Simulation summary

rhombohedral nickel(III) fluoride in R-3, transition: Curie | r2SCAN+U fit to orders | Weiss constant from a fit to ordered spin states: 98 K | magnon band width W_mag (fit to spin configurations): 38 meV | spin-wave stiffness constant from a fit to the energies of magnetic configurations: 141 meV Å²
H3PO4 in R3 | r²SCAN | crystallographic density D_x: 1.86 g/cm^3 | decomposition energy ΔE_d (compound minus competing phases): 9 meV per atom | cohesive energy: 4.32 eV/atom [expt.: H3PO4 (P21/c): density = 2 g/cm³ (flotation), cohesive energy = 3243.3 kJ/mol, or 4.2018 eV per atom (enthalpy of atomisation at 298 K)]
RbKO in R-3m | HSE06 | calculated energy gap: 2.87 eV
SrGe(BO3)2 in R-3 | HSE06 | calculated smallest direct band-gap energy E_g,dir: 6.86 eV | crystallographic density D_x: 4.26 g/cm^3 | decomposition energy ΔE_d (compound minus competing phases): 26 meV per atom
cubic Ac1 Rh1 Te1 in F-43m | HSE06 | calculated energy gap: 0.73 eV
monoclinic Mg1 Na3 Nb1 O5 in P2/c | r²SCAN | magnetic moment: 0.00 μB/atom
trigonal H2 Na1 Pd2 in P-3m1 | GGA-PBEsol | magnetic moment: 0.00 μB/atom
LiBiMo2O8 in I-4 | r2SCAN+rVV10 | average volume per atom: 12.5 Å³ per atom
hexagonal B6 Lu1 Ta2 in P6/mmm | r²SCAN | bulk elastic modulus: 271 GPa
orthorhombic Hg1 Se4 Sn1 Tl2 in C222 | r2SCAN+rVV10 | E_form: -0.41 eV/atom
monoclinic Cr2 F6 Rb1 in C2/c | r2SCAN+U | crystallographic density D_x: 3.60 g/cm^3
tetragonal cadmium tin diarsenide in P-4m2 | r²SCAN | magnetic moment: 0.00 μB/atom